First-principles data

compound	symmetry	system	theory	remark	isotropic ⁴⁵Sc hyperfine coupling a [MHz]	axial ⁴⁵Sc hyperfine coupling b (A∥ = a + 2b) [MHz]
4H-SiC	-	scandium-aluminum pair (Sc_Si–Al_Si), 4H polytype, charge -1, spin 1/2, on the hexagonal site of Si and the quasi-cubic site of Si, about Cs symmetry, nucleus: Sc with 4 C at 2.09 to 2.17 Å, part of the defect, 2.14 Å from the atom with the most spin	hybrid DFT (HSE06)	transition-metal guests' couplings missed their lab check	81.5	32.9
monoclinic ZrO2	P21/c	Sc on Zr's site, charge +1, spin 1, about C1 symmetry, nucleus: Sc with 7 O at 2.10 to 2.22 Å, part of the defect, 2.16 Å from the atom with the most spin	r2SCAN on HSE06 geometries	transition-metal guests' couplings missed their lab check; a lower, rearranged state exists	-13.9	0.46